First-principles data

At the DFT (PBEsol) level, O8 Si1 Sn2 Zr1 [P3m1, #156] shows a density of 2.605 g cm⁻³, a mean nearest-neighbour (NN) spacing of 1.793 Å, a unit-cell parameter a of 5.942 Å, a c lattice constant of 10.10 Å and a mean distance d_avg of the 4 nearest atoms from the Zr site of 1.921 Å.

According to DFT (PBEsol), β-Sn3N4 [P63/m] has a density of 5.901 g cm⁻³, a mean nearest-neighbour (NN) spacing of 2.030 Å, a unit-cell parameter a of 8.831 Å, a c lattice constant of 3.435 Å and a mean distance d_avg of the 4 nearest atoms from the Sn site of 2.040 Å. In experiments on Sn3N4 (γ, spinel, Fd-3m), the density is 7.42 g/cm³.

At the DFT (PBEsol) level, C1 N1 Ta2 [P-6m2, #187] shows a density of 14.73 g cm⁻³ and a mean nearest-neighbour (NN) spacing of 2.228 Å.

At the r²SCAN+D3(BJ) level, Hf1 Mo3 S8 [P-6m2, #187] shows a density of 5.321 g cm⁻³, a mean nearest-neighbour (NN) spacing of 2.436 Å, a unit-cell parameter a of 3.256 Å, a c lattice constant of 24.57 Å and a mean distance d_avg of the 6 nearest atoms from the Hf site of 2.481 Å.

According to DFT (PBEsol), Ge3 O8 Zr1 [P2/m, #10] has a density of 5.899 g cm⁻³, a mean nearest-neighbour (NN) spacing of 1.917 Å, a unit-cell parameter a of 4.530 Å, a lattice constant b of 2.979 Å, a c lattice constant of 9.119 Å and a conventional-cell β of 90.32 deg.

At the DFT (PBEsol) level, C1 Cr1 N2 Ta2 [P-6m2, #187] shows a density of 12.54 g cm⁻³, a mean nearest-neighbour (NN) spacing of 2.142 Å, a unit-cell parameter a of 2.893 Å, a c lattice constant of 8.290 Å and a mean distance d_avg of the 6 nearest atoms from the Cr site of 2.081 Å.

At the DFT (PBE) level, Mg4 N4 Ti1 [P-43m, #215] shows a density of 2.938 g cm⁻³, a mean nearest-neighbour (NN) spacing of 2.084 Å, a unit-cell parameter a of 4.844 Å and a mean distance d_avg of the 4 nearest atoms from the Ti site of 2.058 Å.

At the DFT (PBE) level, Hf1 N2 V1 [Pmmn, #59] (ordered Pmm2 structure with 50% unlike-atom pairs) shows a density of 10.47 g cm⁻³ and a mean nearest-neighbour (NN) spacing of 2.146 Å.

At the DFT-LDA level, Mg1 Pb1 Se2 [P3m1, #156] shows a density of 5.281 g cm⁻³, a mean nearest-neighbour (NN) spacing of 2.633 Å, a unit-cell parameter a of 4.215 Å, a c lattice constant of 7.961 Å and a mean distance d_avg of the 4 nearest atoms from the Pb site of 2.914 Å.

At the rev-vdW-DF2 level, As2 Cl2 Cr1 Nb1 [P-6m2, #187] shows a density of 5.360 g cm⁻³, a mean nearest-neighbour (NN) spacing of 2.498 Å, a unit-cell parameter a of 3.104 Å, a c lattice constant of 27.16 Å and a mean distance d_avg of the 6 nearest atoms from the Nb site of 2.626 Å.

According to DFT (PBEsol), Al1 As2 In2 Sb1 [P3m1, #156] has a density of 5.150 g cm⁻³, a mean nearest-neighbour (NN) spacing of 2.584 Å, a unit-cell parameter a of 4.309 Å, a c lattice constant of 10.59 Å and a mean distance d_avg of the 4 nearest atoms from the Sb site of 2.754 Å.

At the DFT (r2SCAN) level, zinc oxide (ZnO) [P63mc, #186] shows a density of 5.686 g cm⁻³, a mean nearest-neighbour (NN) spacing of 1.975 Å, a unit-cell parameter a of 3.234 Å, a c lattice constant of 10.49 Å and a mean distance d_avg of the 4 nearest atoms from the O site of 1.976 Å. As measured, ZnO (zincite, P63mc) has a density of 5.67 g/cm³.

At the DFT (PBE) level, NiSi [F-43m] shows a density of 4.223 g cm⁻³, a mean nearest-neighbour (NN) spacing of 2.230 Å, a unit-cell parameter a of 5.149 Å and a minimum distance from Ni to any other atom of 2.230 Å. In experiments on NiSi (orthorhombic, Pnma), the density is 5.97 g/cm³ (calculated from X-ray lattice constants).

At the DFT (PBEsol) level, Al1 In1 N2 [Pna21, #33] shows a density of 5.549 g cm⁻³, a mean nearest-neighbour (NN) spacing of 1.955 Å, a unit-cell parameter a of 5.714 Å, a lattice constant b of 6.635 Å, a c lattice constant of 5.362 Å and a minimum distance from In to any other atom of 2.145 Å.

According to DFT (PBE), Ag3 Au1 Sn4 [C2/m, #12] has a density of 8.633 g cm⁻³, a mean nearest-neighbour (NN) spacing of 2.848 Å, a unit-cell parameter a of 13.67 Å, a lattice constant b of 4.405 Å, a c lattice constant of 7.678 Å and a conventional-cell β of 124.1 deg.

According to DFT (r2SCAN), Fe3 Hf1 [R-3m, #166] has a density of 10.18 g cm⁻³, a mean nearest-neighbour (NN) spacing of 2.522 Å and a mean distance d_avg of the 12 nearest atoms from the Fe site of 2.704 Å.